First-principles data

[PBEsol] Ca2PdH4 (I4/mmm): atomic volume = 12 Å³/atom